Computed values

At the r²SCAN level, cubic FeOs in Pm-3m, cubic shows a volume of 12.9 Å³/atom. At the r²SCAN level, monoclinic Ba2EuBiO6 in C2/m, monoclinic shows a volume of 16.3 Å³/atom.